Computed values

r2SCAN predicts that the (100) surface of NbPd in C2/m (9.1 Å film) has a density of states N(E) averaged over approximately EF ± 0.2 eV of 0.937 states/eV per atom. HSE06 predicts that the (101̄0) surface plane of rubidium gold chloride (Rb₂AuCl) in R3̄m (slab thickness = 5.4 Å) has a mean NN distance of 3.305 Å, a distance between the top and bottom atomic planes of the slab of 4.066 Å and a min. internuclear distance of 3.201 Å. HSE12+SOC predicts that Hf₃Zr₂C₃N₂ in Cm (remark: doubtful: the k-mesh, or the interpolation on it, may be too coarse) has a density of states N(E) averaged over approximately EF ± 0.4 eV of 0.172 states/eV per atom. r2SCAN+rVV10+SOC gives a neutral Te interstitial in CdZn3S3Te in Cm (32-atom cell, from the pure elements) (remark: doubtful: it includes the strain energy of another functional's geometry) an E_f of 1.94 eV. HSE06 gives the (112̄0) surface plane of cesium rubidium cadmium phosphide (CsRbCd₂P₂) in P3̄m1 (slab thickness = 8.8 Å) a theoretical smallest direct gap of 1.620 eV. r2SCAN predicts that Cu substituting for Fe (site 3 of 3) in Mn3Fe5 in R-3m (20% Cu) (remark: doubtful) has a density of states N(E) averaged over approximately EF ± 0.4 eV of 0.798 states/eV per atom, a near-EF spin polarization of -34.49 %, a net spin magnetic moment per cell of 14.76 μB and a maximum local spin moment of 3.386 μB. r2SCAN+rVV10 gives scandium rhodium copper boride (Sc₂Rh₅CuB₂) in P4/mbm a density of states N(E) averaged over approximately EF ± 0.4 eV of 0.464 states/eV per atom. MS0 gives Re substituting for W (Re_W) in intermetallic WAl₅ in P6₃22 (site fraction 1/6) a density of states N(E) averaged over approximately EF ± 0.4 eV of 0.195 states/eV per atom.